formula & system & method & ⟨S^2⟩ at 1.6 Å separation & ⟨S^2⟩ at 1.8 Å separation & ⟨S^2⟩ at 2 Å separation & ⟨S^2⟩ at 2.2 Å separation & ⟨S^2⟩ at 2.4 Å separation & ⟨S^2⟩ at 2.6 Å separation \\
\hline
neutral Hf atom interacting with a neutral Tl atom in vacuum & lowest electronic state found, unrestricted calculation & scalar-relativistic r2SCAN & 3.77 & 1.39 & 1.24 & 1.14 & 3.99 & 3.94 \\